Simulation summary

Formula  Space group  Theory  Volume [Å³/atom]
InSrIO6  No. 163  r²SCAN  14.8
YCo3Sn2  P6/mmm  r²SCAN  17.5